{"formula": "InGaZnO4 in the amorphous phase", "case": "O atom (bonded to 1 In, 1 Ga and 1 Zn; 2.80 Å from the defect) at an O vacancy holding one H (charge -1; as H on metal; the missing O was bonded to 1 In, 1 Ga and 1 Zn; nearest metals Ga at 1.4 Å, In at 1.7 Å, Zn at 2.2 Å, Zn at 3.3 Å and In at 3.5 Å)", "xc": "LAK on r2SCAN geometries", "remark": "such values missed their lab check; a learned potential made the glass; metals trap two of the electrons, and in HSE06 such forms are almost never as stable as charge +1", "oxygen-17 quadrupolar coupling C_Q [MHz]": 4.46}
{"formula": "gas-phase reaction WF5(SH) → WF5 + SH", "xc": "a collision-limit estimate on ωB97M(2)//PBE0-D3(BJ)", "remark": "not checked against measurements", "log10 of an upper bound on the high-pressure rate constant in s⁻¹ at 200 °C": -7.6, "log10 of an upper bound on the high-pressure rate constant in s⁻¹ at 300 °C": -3.1, "log10 of an upper bound on the high-pressure rate constant in s⁻¹ at 400 °C": 0.0}
{"formula": "rupture of the Si–N linkage of Si(NH2)3-NH2, a molecular model of silicon nitride, by HF together with HCl in aqueous medium", "case": "3 additional explicit water molecules, 1 M preassociated etchant, associative pathway", "xc": "r2SCAN-D4/SMD//B3LYP-D4", "remark": "this method missed its lab check; ωB97M-V's Si-N barriers are far below those from measured etch rates", "Gibbs energy of activation at 25 °C taken as the largest increase from the reactants or any preceding minimum [kJ mol⁻¹]": 43.9, "decadic logarithm of the Eyring–Polanyi rate per bond in s⁻¹ at 25 °C with the pre-formed etchant complex at 1 mol dm⁻³": 5.1}
{"formula": "gaseous SiCl(NH2)3⁺", "case": "doublet, cation of: triaminochlorosilane", "xc": "ωB97X-D3(BJ)", "lowest spin population (Hirshfeld) on an individual amido ligand": 0.00, "highest Hirshfeld spin population ρ_spin on a single NH₂ ligand": 0.48}
{"formula": "bixbyite In2O3", "sg": "#206", "case": "Cd replacing In (Cd_In), lowest formation energy configuration for each q", "xc": "r²SCAN", "remark": "not checked against measurements", "transition level ε(-/0) measured from the VBM [eV]": 0.57, "d(ET − EV)/dp, 0/-1 level [meV/GPa]": 8, "shift per unit pressure of the (0/-1) trap depth measured from the conduction band edge, EC − ET [meV/GPa]": 26}
{"formula": "B2 NiAl", "case": "Ta replacing Al (Ta_Al)", "xc": "RPBE", "remark": "not checked against measurements", "principal value of the isotropic elastic dipole tensor, P (positive = expansive) [eV]": 6.3}
{"formula": "transition state for diffusion of F into the stepped Mo(321) surface", "case": "F areal density 1.8 nm⁻², path endpoints: lowest-energy subsurface sites ≤ 2.15 Å and 2.15–4.3 Å deep", "xc": "rev-vdW-DF2", "F height above the topmost atoms of the clean surface [Å]": -3.59, "distance between F and the closest Mo atom [Å]": 2.02, "F Bader charge [e]": -0.83}
{"formula": "gaseous Ir(OMe)⁺", "case": "quartet, cation of: methoxoiridium", "xc": "B2GP-PLYP-D3(BJ)//ωB97X-D3(BJ)", "remark": "the doublet is spin-contaminated, so the true gap may differ much", "doublet–quartet electronic energy gap (ED − EQ) [eV]": 0.30}
{"formula": "beta-V2H", "sg": "#12", "xc": "optB88-vdW//rev-vdW-DF2", "remark": "not checked against measurements", "E_f [eV/atom]": -0.14}
{"formula": "SrIr2B2", "sg": "#70", "case": "r²SCAN geometry, a < b < c setting", "xc": "HSE06", "Sharvin conductance per unit area through the (111) plane [×10¹⁵ S/m²]": 0.144}
{"formula": "m-HfO2", "case": "Au replacing Hf (Au_Hf), in the q = -3 charge state", "xc": "r²SCAN", "Bader partial charge q on one hafnium atom lying 3.0 Å from the defect center [e]": 2.60, "q_Bader(O) for one atom 3.4 Å from the defect center (lower of 2 distinct values at this distance) [e]": -1.37, "2-atom average QTAIM charge for the higher-valued of 2 kinds of O site 3.4 Å from the defect centre [e]": -1.31, "Bader partial charge q on one hafnium atom lying 3.5 Å from the defect center [e]": 2.60, "Bader partial charge q on one hafnium atom lying 3.6 Å from the defect center [e]": 2.62, "Bader partial charge q on one hafnium atom lying 3.7 Å from the defect center [e]": 2.61}
{"formula": "clean (111) surface of platinum", "case": "reaction aniline → C6H6N* + H* (by C-H scission), in-plane cell area 1.07 nm², pressure of the gas 10 Pa", "xc": "transition-state theory on rev-vdW-DF2//r2SCAN+rVV10", "remark": "this method missed its lab check on sticking probabilities; its electronic state is in doubt; with estimated vibrations", "base-10 logarithm of the unimolecular rate constant from the adsorbed state in s⁻¹ at 250 °C": -0.1}
{"formula": "interstitial F in amorphous In-Zn-O with an In/Zn atomic ratio of 2/1", "case": "Fermi level at the conduction band edge, relative to ½F2", "xc": "HISS", "remark": "a learned potential made the glass; not checked against measurements", "σ(E_f) over sites, q = -1 [eV]": 0.30}
{"formula": "gas-phase dissociative ionization e⁻ + Ti(NH2)(NMe2) → Ti(NMe2) + NH2⁺ + 2 e⁻", "xc": "ωB97M-V//ωB97X-D3(BJ)", "remark": "not checked against measurements; a structure keeps a stray imaginary mode; a ground state's spin is unsure", "thermochemical threshold at 0 K [eV]": 15.16}
{"formula": "reaction TaCp(CO)4(g) + 5/3 [AlH(CH3)2]3(g) → Al3Ta(s) + 2 Al(CH3)3(g) + CpH(g) + 4 CO(g) + 4 CH4(g)", "xc": "ωB97M-V with measured sublimation enthalpies and rev-vdW-DF2's formation energy of the solid", "remark": "this method missed its lab check", "ΔH_298K for the reaction [eV]": 0.64}
{"formula": "Si2N2O glass", "case": "one triplet O2 molecule", "xc": "PBE0-D3(BJ) on r2SCAN+rVV10 geometries", "remark": "not checked against measurements; a learned potential made the glass; the search can miss sites where the gas takes an electron or reacts", "median over 5 cells of the minimum solution energy (relative to the free gas, negative if bound) [eV]": 0.14}
{"formula": "gas-phase dissociative ionization e⁻ + InMe2(NH2) → InMe2⁺ + NH2 + 2 e⁻", "xc": "B2GP-PLYP-D3(BJ)//ωB97X-D3(BJ)", "remark": "not checked against measurements", "thermochemical threshold at 0 K [eV]": 9.03}
{"formula": "the gas-phase dissociation ZrF2(NMe2) → ZrF2 + NMe2", "xc": "ωB97M-V//ωB97X-D3(BJ)", "remark": "not checked against measurements; a ground state's spin is unsure", "bond dissociation energy at 0 K [eV]": 4.12}
{"formula": "a Ga dangling bond (backed by two As and one O) near the interface of Al2O3 on cation-terminated In0.5Ga0.5As(001)", "case": "0.5 Å into the In0.5Ga0.5As from interface 2, the lower cation-terminated (001) face of In0.5Ga0.5As against Al2O3, total charge 0, reaction: Ga• + H2O → Ga-OH + H", "xc": "HSE06", "remark": "one path at one site in one model; the released atom ends up bonded, not free; not checked against measurements", "transition-state energy relative to the isolated neutral dangling bond and gas-phase H2O [eV]": 0.77}
{"formula": "gas-phase dissociative electron attachment e⁻ + Si(vinyl)4 → Si(vinyl)3 + C2H3⁻", "xc": "B2GP-PLYP-D3(BJ)//ωB97X-D3(BJ)", "remark": "not checked against measurements", "thermochemical threshold at 0 K [eV]": 3.51}
{"formula": "perovskite BaTiO3 supercell of 8 formula units with 1 Ba replaced by Ti and another 1 Ba removed", "case": "minimum-energy configuration among those examined, at zero applied stress", "xc": "r2SCAN+rVV10", "remark": "not checked against measurements", "energy relative to 0.75 perovskite BaTiO3 + 0.375 rutile TiO2 [meV per formula unit]": 410.5}
{"formula": "clean (0001) surface of ruthenium", "case": "tetrakis(dimethylamido)hafnium adsorbed on a full inhibitor layer of aniline (bound by aniline → C6H6N* + ½ H2; 1.9 per nm²), less one molecule per cell,, in-plane cell area 1.57 nm², pressure of the gas 10 Pa", "xc": "transition-state theory on r2SCAN+rVV10", "remark": "not checked against measurements; with estimated vibrations", "log10 of the fractional coverage of physisorbed or chemisorbed intact molecules in equilibrium with the gas at 250 °C, not counting reactions": 0.0}
{"formula": "gas-phase dissociative electron attachment e⁻ + Zr(OMe)3 → Zr(OMe)2⁻ + OCH3", "xc": "PBE0-D3(BJ)//ωB97X-D3(BJ)", "remark": "not checked against measurements", "thermochemical threshold at 0 K [eV]": 4.46}
{"formula": "Al-terminated γ-TiAl(110) surface with adsorbed Al(N(CH3)2)2Br", "xc": "RPBE//rev-vdW-DF2", "remark": "the same calculation in rev-vdW-DF2 missed its lab check on binding energies", "harmonic Gibbs free energy of adsorption at 10 Pa and 200 °C [eV]": 0.19, "harmonic Gibbs free energy of adsorption at 10 Pa and 300 °C [eV]": 0.52, "harmonic Gibbs free energy of adsorption at 10 Pa and 400 °C [eV]": 0.83}